Calculated properties

cubic Zr3Pt [No. 223] by LDA -> E_form -0.60 eV per atom
La5As2O10(N3) [C2/m] by r²SCAN+rVV10 -> E_form -2.68 eV per atom
orthorhombic Yb3SiO [No. 62] by r²SCAN+rVV10 -> E_form -1.69 eV per atom
cubic perovskite KCaH3 by r²SCAN+rVV10 -> E_form -0.50 eV per atom
SrMnHgP2 [P21/m] by r²SCAN -> E_form -0.73 eV per atom
NiAs-type MgS by r²SCAN -> E_form -1.65 eV per atom [expt.: MgS (Fm-3m): formation enthalpy -347 kJ/mol (298 K)]
tetragonal Na3TaS4 [No. 114] by r²SCAN+rVV10 -> E_form -1.32 eV per atom
tetragonal Li2TiF6 [No. 136] by r²SCAN -> E_form -3.51 eV per atom
hexagonal CaCuSb [No. 189] by r²SCAN -> E_form -0.69 eV per atom
orthorhombic CsClF4 [No. 65] by HSE06 -> E_form -1.39 eV per atom
orthorhombic Ba2NbO3N [No. 44] by r²SCAN -> E_form -2.64 eV per atom
monoclinic ThNb2O6 [No. 12] by r²SCAN -> E_form -3.17 eV per atom